Computed values

compound, space group, case, functional, remark, result
Hf4TaSe8Te2, P3m1, -, rev-vdW-DF2, -, electronic DOS in a window of about ±0.4 eV centered on the Fermi energy 0.296 states/eV per atom
cobalt oxyfluoride, P41212, ↑↓↑↓ spin order, DFT (PBEsol), -, electronic DOS in a window of about ±0.4 eV centered on the Fermi energy 0.759 states/eV per atom; highest spin moment of any atom 1.730 μ_B; relative energy vs. the run started with all spins parallel -21.88 meV per Co atom
Ba4CuAgAu2O8, I4/mmm, -, vdW-DF, "doubtful: the average over energy may be far from the value at the Fermi level itself, and can even change the other way", electronic DOS in a window of about ±0.4 eV centered on the Fermi energy 0.715 states/eV per atom
BaPb3, R-3m, ε_biax = -1.6% in the (0001) plane, DFT (PBEsol), -, "electronic DOS in a window of about ±0.4 eV centered on the Fermi energy 0.482 states/eV per atom; strain energy 3.929 meV per atom; average in-plane normal stress (+ tensile, − compressive) -1.173 GPa"
ReNi5Al, P4/mmm, -, HSE06 hybrid DFT, -, electronic DOS in a window of about ±0.4 eV centered on the Fermi energy 0.643 states/eV per atom; GH 43.94 GPa; polycrystalline Young's modulus (Hill) 121.8 GPa; maximum phonon frequency at Γ (simulation cell) 389.6 cm-1; isotropic Poisson ratio (VRH) 0.386; longitudinal sound velocity vl (polycrystalline) 4.900 km s⁻¹
BaRuCoO6, P-31m, -, DFT (PBEsol), -, electronic DOS in a window of about ±0.4 eV centered on the Fermi energy 0.575 states/eV per atom; spin polarisation in the vicinity of the Fermi level -23.77 %; highest spin moment of any atom 1.122 μ_B
Ta2Ni3PdAu2, Ibam, "Ibam-type order, 25% pairs of dissimilar atoms", HSE06 hybrid DFT, -, electronic DOS in a window of about ±0.4 eV centered on the Fermi energy 0.485 states/eV per atom
Ta2NbSnSe8, Pmm2, -, r2SCAN-L, -, electronic DOS in a window of about ±0.4 eV centered on the Fermi energy 0.582 states/eV per atom